Computed values

SnHgSe$_{2}$ (Cm) (+1% biaxial strain in the (001) plane, other dimensions held) was studied in PBE+D3(BJ), where its mean distance to the nearest neighbour equals 2.673 Å, its shortest distance from Sn to its first shell of neighbours equals 2.630 Å and its longest distance from Sn to its first shell of neighbours equals 2.761 Å.
ordered TiSi$_{0.75}$Ge$_{0.25}$ (P2/m) (+2.4% biaxial strain in the (001) plane, other dimensions held) was studied in PBEsol, where its mean distance to the nearest neighbour equals 2.630 Å, its shortest distance from Ge to its first shell of neighbours equals 2.678 Å and its longest distance from Ge to its first shell of neighbours equals 3.014 Å.
WAs (I4$_{1}$md) (on the lattice of TaAs) was studied in PBEsol, where its mean distance to the nearest neighbour equals 2.603 Å and its mean distance from the W site to its 6 nearest neighbours equals 2.604 Å.
Within PBEsol, BST 50/50 (BaSrTi$_{2}$O$_{6}$) (Amm2) (+1% uniaxial strain along [100], other dimensions held) is found to have a mean distance to the nearest neighbour of 2.066 Å, a shortest distance from Ba to its first shell of neighbours of 2.748 Å and a longest distance from Ba to its first shell of neighbours of 2.881 Å.